DFT results

When the vacancy-Mg pair (v<sub>N</sub>–Mg<sub>Si</sub>) in β-trisilicon tetranitride (charge -2, spin 1/2, on the N site with 3 Si at a mean 1.73 Å, about Cs symmetry, nucleus: N with 2 Si at 1.66 Å and 1 Mg at 2.00 Å, 3.05 Å from the atom with the most spin) is calculated with DD-PBE0 on HSE06 geometries, the isotropic part of the nitrogen-14 hyperfine tensor is 6.81 MHz, the b(¹⁴N) in A∥ = a + 2b is 0.74 MHz and the local spin population from Voronoi analysis is 0.018 electrons.